DFT results

According to DFT (PBE), carborundum (SiC) (#156) has a hole effective mass (harmonic mean over directions) of 0.563 m_e. In the lab, SiC (phase not stated) shows a hole mass of 1 m_e (mean value). At the DFT (PBE) level, YLuTa2O8 (#5) (+2.4% (001) biaxial strain) shows a hole effective mass (harmonic mean over directions) of 1.848 m_e, an energy relative to the unstrained structure of 8.466 meV atom⁻¹ and an average in-plane normal stress (+ tensile, − compressive) of 4.377 GPa. According to DFT (LDA), Mg6S3SeTe2 (#156) has a hole effective mass (harmonic mean over directions) of 0.482 m_e. At the DFT (PBEsol) level, InGa3Al2P6 (#156) shows a hole effective mass (harmonic mean over directions) of 0.318 m_e. According to GFN1-xTB (tight binding), SnSi4C5 (#44) (remark: doubtful) has a hole effective mass (harmonic mean over directions) of 0.832 m_e. According to DFT (LDA), Mg5ZnO6 (#12) (under uniaxial strain of -3.6% in the [100] direction, other dimensions fixed) has a hole effective mass (harmonic mean over directions) of 1.764 m_e, an energy relative to the unstrained structure of 13.17 meV atom⁻¹ and a uniaxial normal stress (compression negative) of -13.61 GPa. At the r2SCAN+rVV10 level, Sc2Ge2O5 (#164) (remark: doubtful) shows a hole effective mass (harmonic mean over directions) of 1.045 m_e. According to LAK, HfTi2SiO8 (#47) (pressurized to 2.5 GPa) has a hole effective mass (harmonic mean over directions) of 2.313 m_e. At the DFT (PBEsol) level, β-zinc pyrovanadate (#12) (+2% (010) biaxial strain) (remark: doubtful) shows a hole effective mass (harmonic mean over directions) of 2.504 m_e. At the DFT (LDA) level, Sn4S5Se3 (#160) (+1.6% (0001) biaxial strain) (remark: doubtful) shows a hole effective mass (harmonic mean over directions) of 0.747 m_e. According to DFT (PBEsol), InSc2BN4 (#8) (-1.5% (010) biaxial strain) has a hole effective mass (harmonic mean over directions) of 1.316 m_e, an energy relative to the unstrained structure of 3.611 meV atom⁻¹ and an average in-plane normal stress (+ tensile, − compressive) of -2.973 GPa. According to GLLB-SC, ZrGeSi2O8 (C2/m) (+1.6% biaxial strain in the (001) plane) has a hole effective mass (harmonic mean over directions) of 1.848 m_e. According to DFT (PBE), Pb2HfSnO6 (#87) has a hole effective mass (harmonic mean over directions) of 1.015 m_e. At the DFT (PBEsol) level, ZrS2 (P21/c) (+0.75% uniaxial strain along [001]) shows a hole effective mass (harmonic mean over directions) of 0.428 m_e, an energy relative to the unstrained structure of 0.191 meV atom⁻¹ and a uniaxial normal stress (compression negative) of 0.482 GPa. At the r2SCAN+rVV10 level, GeSi7C8 (#160) (+0.8% (0001) biaxial strain) shows a hole effective mass (harmonic mean over directions) of 0.606 m_e, an energy relative to the unstrained structure of 2.516 meV atom⁻¹ and an average in-plane normal stress (+ tensile, − compressive) of 4.726 GPa. At the optB88-vdW level, ScCuOS (#25) (remark: doubtful: the gap is so narrow that the bands may be inverted) shows a hole effective mass (harmonic mean over directions) of 1.429 m_e.